Computed values

ωB97M-V//ωB97X-D3(BJ) run on the gas-phase dissociation CHF2I⁻ (in loosely held pieces) → CF2I + H⁻ (remark: not checked against measurements) finished: reaction energy for dissociation at 0 K = 4.56 eV